{"formula": "interstitial H near the SiO2/Si0.75Ge0.25(001) interface, with Si0.75Ge0.25 strained to match Si", "case": "d = 5.6 Å from interface 1 into a-SiO2, bonding: 1 O (q = +1), 1 Si (q = -1)", "xc": "HISS", "remark": "one site in one model; one charge is only metastable; the same calculation in HSE06 missed its lab check", "(+1/0) charge transition level above the VBM of Si0.75Ge0.25 [eV]": 1.43}
{"formula": "reaction TaCp2* → Ta(cyclo[CCHCHCHCH])(Cp)* + H* on Si-terminated TaSi2(10-12)", "xc": "r²SCAN+rVV10//rev-vdW-DF2", "remark": "the same calculation in rev-vdW-DF2 missed its lab check; the surface itself rearranges", "ETS − EIS, with the adsorbed reactant as initial state [eV]": 0.45}
{"formula": "tetragonal rutile tin dioxide", "case": "As-on-Sn substitution", "xc": "r²SCAN with HSE06 band edges", "remark": "this method missed its lab check", "most positive stable charge [e]": 1, "lower limit of the stable charge states [e]": 0.00}
{"formula": "SiCl3N(CH3)2 adsorbed on Si-terminated ZrSi2(021) (axes c < a < b)", "xc": "rev-vdW-DF2", "remark": "this method missed its lab check on binding energies", "ΔG of adsorption at 200 °C and a pressure of 10 Pa, harmonic adsorbate model [eV]": 0.67, "ΔG of adsorption at 300 °C and a pressure of 10 Pa, harmonic adsorbate model [eV]": 0.94, "ΔG of adsorption at 400 °C and a pressure of 10 Pa, harmonic adsorbate model [eV]": 1.21}
{"formula": "clean Ru(0001) surface", "case": "reaction [C5H6O2]H* + Hf(MeCp)2Me(OMe) → [C5H6O2]Hf(MeCp)2(OMe)* + CH4 (Hf(MeCp)2Me(OMe) = methoxo(methyl)bis(methylcyclopentadienyl)hafnium) at a full inhibitor layer of acetylacetone (enol) (bound by Hacac → C5H7O2* + ½ H2; 2.5 per nm²), cell footprint 1.57 nm², gas pressure set to 10 Pa", "xc": "transition-state theory on r²SCAN+rVV10", "remark": "not checked against measurements; with estimated vibrations", "log10 k_des (k_des in s⁻¹) for the gaseous product at 250 °C": 12.4, "log10 of the reactive sticking probability at 250 °C": -11.0}
{"formula": "short-circuited Ir(001)/Hf0.5Zr0.5O2(001)/Ir(001) capacitor with the film in the ferroelectric Pca2_1 phase", "case": "8-cation-layer ordered-alloy film, fcc Ir coherently strained to it, single domain, atomically abrupt interfaces, cubic fluorite as the polarization reference, P pointing from layer 1 to the last layer", "xc": "r²SCAN+rVV10", "remark": "not checked against measurements; the electrode is strained by up to 7.4%; an electrode reconstructed", "layer-averaged cation Bader charge (cation layer 1) [e]": 2.59, "layer-averaged cation Bader charge (cation layer 2) [e]": 2.67, "layer-averaged cation Bader charge (cation layer 3) [e]": 2.67, "layer-averaged cation Bader charge (cation layer 4) [e]": 2.67, "layer-averaged cation Bader charge (cation layer 5) [e]": 2.67, "layer-averaged cation Bader charge (cation layer 6) [e]": 2.67}
{"formula": "single gas-phase pair of neutral Ti and Cs atoms", "case": "lowest state identified, spin-unrestricted SCF", "xc": "scalar-relativistic r²SCAN", "expectation value of S² at a separation of 1.3 Å": 8.76, "expectation value of S² at a separation of 1.4 Å": 8.77, "expectation value of S² at a separation of 1.5 Å": 8.76, "expectation value of S² at a separation of 1.6 Å": 3.76, "expectation value of S² at a separation of 1.8 Å": 3.77, "expectation value of S² at a separation of 2 Å": 3.79}
{"formula": "hexagonal 2H-WSe2 (P63/mmc) with W sites 3.12% occupied by Nb (5.0×10²⁰ dopants/cm³)", "case": "bulk layered material, ordered neutral dopants, lattice constants fixed at pristine r2SCAN+rVV10 values, SOC neglected", "xc": "r²SCAN on r²SCAN+rVV10 geometries", "remark": "not checked against measurements; the sampled k-points may miss some valleys", "εv − εF [eV]": 0.227, "conduction band edge energy measured from the Fermi level [eV]": 1.334}